## Au5CuSi (P4/mmm)
r2SCAN meta-GGA results
volume: 16.9 Å³/atom

## CrWZr (Imma)
r2SCAN meta-GGA results
nearest neighbours (Cr–Cr): 2.60 Å
nearest neighbours (W–W): 2.63 Å
nearest neighbours (Zr–W): 3.06 Å

## Al5FeZr (P4/mmm)
r2SCAN meta-GGA results
bulk modulus: 109 GPa

## ZrCaSb2 (R3m)
r2SCAN+rVV10 results
wavelength (dip in reflectance): 630 nm
reflectance (dip in reflectance): 32 %

## Sc4SiTe3 (P2/c)
r2SCAN meta-GGA results
states at the Fermi level: 0.46 per eV per atom

## Ta2ScYGe2 (P4mm)
r2SCAN meta-GGA results
permittivity at 633 nm (ε1): 6.1
permittivity at 633 nm (ε2): 19

## WLiKS4 (P2_1/m)
r2SCAN with spin–orbit coupling results
valence spin splitting: 0.00 meV
valence spin splitting coefficient α: 0.00 eV Å
conduction spin splitting: 0.00 meV
conduction spin splitting coefficient α: 0.00 eV Å

## Rh2TlNa3O6 (C2/m)
r2SCAN meta-GGA results
electron density of states mass: 0.53 m_e
effective density of conduction states at 300 K: 9.7e+18 per cm³
distance to the next conduction band: 0.74 eV
hole mass: 3.7 m_e
hole density of states mass: 6.8 m_e
effective density of valence states at 300 K: 4.4e+20 per cm³